Calculated properties

According to rev-vdW-DF2//r²SCAN+rVV10, the reaction HfBr* + F* + HBr(g) → HfBr2* + HF(g) at the added Hf atom (originally bonded to 6 F) on (100) surface of HfF₄ with one extra HfF₄ unit (1.52 nm² supercell) (remark: not checked against measurements) has a reaction energy of the ligand's uptake of 0.25 eV. According to r²SCAN+rVV10, the reaction Zn(CO)* + CO(g) → Zn(CO)2* at a top Zn atom (originally bonded to 5 F) on ZnF₂(110) facet (1.65 nm² supercell) (remark: not checked against measurements; a state may be metastable) has a reaction energy of the ligand's uptake of 0.90 eV. According to rev-vdW-DF2//r²SCAN+rVV10, the reaction Al* + F* + SiCl4(g) → AlCl* + SiFCl3(g) at a top Al atom (originally bonded to 5 F) on α-AlF3(01-12) at its fivefold site (1.92 nm² cell) (remark: not checked against measurements; a state may be metastable) has a reaction energy of the ligand's uptake of 0.49 eV. At the RPBE//r²SCAN+rVV10 level, the reaction Zr* + F* + Si(CH3)3(OCH3)(g) → Zr(OCH3)* + SiF(CH3)3(g) at a top Zr atom (originally bonded to 6 F) on (-111)-oriented β-ZrF₄ surface (1.80 nm² supercell) (remark: not checked against measurements) shows a reaction energy of the ligand's uptake of -0.42 eV. According to RPBE//r²SCAN+rVV10, the reaction In(C2H5)* + F* + Zn(C2H5)2(g) → In(C2H5)2* + ZnF(C2H5)(g) at a top In atom (originally bonded to 6 F) on InF3(01-12) (1.17 nm² cell) (remark: not checked against measurements; a state may be metastable) has a reaction energy of the ligand's uptake of 0.58 eV. At the rev-vdW-DF2//r²SCAN+rVV10 level, the reaction Zn(CH3COO)* + CH3COOH(g) → Zn(CH3COO)2* + H* (on O) at a top Zn atom (originally bonded to 3 O) on bare wurtzite ZnO(10-10) (1.34 nm² cell) (remark: not checked against measurements; a state may be metastable) shows a reaction energy of the ligand's uptake of -1.45 eV. According to r²SCAN+rVV10, the reaction ScI* + F* + SiI4(g) → ScI2* + SiFI3(g) at a top Sc atom (originally bonded to 6 F) on ScF₃ (100) facet at its site of sixfold coordination (1.62 nm² supercell) (remark: not checked against measurements) has a reaction energy of the ligand's uptake of -0.47 eV. At the HSE06-D3(BJ)//r²SCAN+rVV10 level, the reaction Y(hfac)2* + Hhfac(g) → Y(hfac)3* + H* (on O) at a top Y atom (originally bonded to 5 O) on adsorbate-free Y₂O₃(111) (bixbyite) (1.94 nm² supercell) (remark: not checked against measurements; a state may be metastable) shows a reaction energy of the ligand's uptake of -2.29 eV. According to RPBE//r²SCAN+rVV10, the reaction Hf(hfac)2* + Cl* + Hhfac(g) → Hf(hfac)3* + HCl(g) at a top Hf atom (originally bonded to 4 O and 3 Cl) on Cl-terminated (-111) surface of monoclinic HfO₂ with 9.2 Cl atoms per nm² (1.31 nm² supercell) (remark: not checked against measurements; a state may be metastable; crowded by its periodic images; includes the strain of a crowded layer; may include a rearrangement of the surface) has a reaction energy of the ligand's uptake of -0.47 eV. According to r²SCAN+rVV10, the reaction AlCl3(PMe3)* + PMe3(g) → AlCl3(PMe3)2* at a top Al atom (originally bonded to 3 O) on clean amorphous Al₂O₃ surface (1.11 nm² supercell) (remark: not checked against measurements; a state may be metastable; one patch of a glass that a learned potential made) has a reaction energy of the ligand's uptake of -0.21 eV. At the ωB97M-V//r²SCAN+rVV10 level, the reaction Hf(acac)3* + F* + Sn(acac)2(g) → Hf(acac)4* + SnF(acac)(g) at the added Hf atom (originally bonded to 6 F) on HfF4(100) with one added HfF4 unit (1.52 nm² cell) (remark: not checked against measurements; a state may be metastable; crowded by its periodic images) shows a reaction energy of the ligand's uptake of 0.52 eV. At the HSE06-D3(BJ)//r²SCAN+rVV10 level, the reaction Zr* + Hdmae(g) → Zr(dmae)* + H* (on O) (dmae = 2-dimethylaminoethoxide) at a top Zr atom (originally bonded to 6 O) on adsorbate-free m-ZrO₂(-111) (1.33 nm² supercell) (remark: not checked against measurements) shows a reaction energy of the ligand's uptake of -2.58 eV.